Within PBEsol+U, Pb2FeNbO6 [Pmm2] (no spin) (remark: doubtful: it includes the strain energy of another functional's geometry) is found to have an energy relative to the ferromagnetic start of 2189 meV per Fe atom. Within GGA-PBE, a free-standing 2D crystal of GaInSSe (ε_biax = +1.5% in plane) (remark: doubtful) is found to have an ionization energy of 6.15 eV. Ga₇CCl₁₂ [No. 148] (at a pressure of 8 GPa) was studied in GGA-PBE, where its volume equals 18.7 Å³/atom. Within r²SCAN, Ni₃Pt₃Fe₂ [No. 65] is found to have a density of states within about 0.2 eV of the Fermi level of 0.525 states/eV per atom, a spin polarisation near the Fermi level of -53.68 % and a largest spin moment on one atom of 3.549 μB.